Simulation summary

LiBiO3 [R-3] by DFT-LDA => formation energy -1.42 eV/atom
MoPtS4 [P2/m] by DFT-LDA => formation energy -0.59 eV/atom
CuAsF4 [R-3m] by r2SCAN meta-GGA => formation energy -1.58 eV/atom
ordered Ba0.5Ca0.5SnO3 [P4/mmm] by r2SCAN meta-GGA => formation energy -2.40 eV/atom